Computed values

r2SCAN gives Sn$_5$CuCo$_4$ (No. 123) a DOS near E$_F$ (about ±0.2 eV) of 0.498 states/eV per atom, a DOS spin polarization near E$_F$ of -13.29 % and a largest local spin magnetic moment μ$_{spin}$ of 1.034 μ_B.

HSE06 gives Sn$_2$InAg$_4$Sb (No. 139) a DOS near E$_F$ (about ±0.2 eV) of 0.436 states/eV per atom.

TASK gives FeMn$_3$B$_3$C (No. 6) (under biaxial strain of +2.4% in the (001) plane, other dimensions fixed) a DOS near E$_F$ (about ±0.2 eV) of 0.305 states/eV per atom, a DOS spin polarization near E$_F$ of 18.72 % and a largest local spin magnetic moment μ$_{spin}$ of 2.898 μ_B.

PBEsol predicts that Sn$_2$Pd$_4$Mg$_3$ (No. 164) has a DOS near E$_F$ (about ±0.2 eV) of 0.299 states/eV per atom.

PBEsol gives Al$_2$Co$_3$Fe (No. 123) (+1% uniaxial deformation along [001], cell otherwise fixed) a DOS near E$_F$ (about ±0.2 eV) of 0.391 states/eV per atom, a DOS spin polarization near E$_F$ of 22.20 %, a largest local spin magnetic moment μ$_{spin}$ of 2.771 μ_B, a MAE (positive for easy axis) of 0.033 meV per atom, a magnetocrystalline anisotropy energy density (positive for an easy axis) of 0.466 MJ/m³ and an orbital magnetic moment μ$_L$ of the most magnetic species of 0.051 μ_B.

PBEsol gives Co$_3$IrRu$_3$ (No. 160) a DOS near E$_F$ (about ±0.2 eV) of 1.191 states/eV per atom, a DOS spin polarization near E$_F$ of -19.49 % and a largest local spin magnetic moment μ$_{spin}$ of 1.537 μ_B.

PBEsol predicts that In4N2PSb (Amm2) has a DOS near E$_F$ (about ±0.2 eV) of 0.183 states/eV per atom.

PBEsol gives AlNiAsSe (No. 160) (in the unit cell of ZnAlAsSe) a DOS near E$_F$ (about ±0.2 eV) of 0.949 states/eV per atom, an average Fermi velocity of 3.408 10⁵ m/s, a DOS spin polarization near E$_F$ of -3.57 % and a largest local spin magnetic moment μ$_{spin}$ of 0.094 μ_B.

PBEsol gives Cu5CoAl4 (P4/mmm) a DOS near E$_F$ (about ±0.2 eV) of 0.489 states/eV per atom, a DOS spin polarization near E$_F$ of -32.03 % and a largest local spin magnetic moment μ$_{spin}$ of 1.132 μ_B.

r2SCAN gives Ba2SrRuS6 (I4/m) (at 1.5 GPa) (remark: doubtful: the average over energy may be far from the value at the Fermi level itself, and can even change the other way) a DOS near E$_F$ (about ±0.2 eV) of 0.365 states/eV per atom.

LDA predicts that FeRh4AuGa2 (P4/mmm) (+1.5% biaxial strain in the (001) plane) has a DOS near E$_F$ (about ±0.2 eV) of 0.736 states/eV per atom, a DOS spin polarization near E$_F$ of -3.12 %, a largest local spin magnetic moment μ$_{spin}$ of 3.033 μ_B, a MAE (positive for easy axis) of 0.074 meV per atom, a magnetocrystalline anisotropy energy density (positive for an easy axis) of 0.877 MJ/m³ and an orbital magnetic moment μ$_L$ of the most magnetic species of 0.069 μ_B.

PBEsol gives Ta4Zr (I4/m) a DOS near E$_F$ (about ±0.2 eV) of 1.438 states/eV per atom.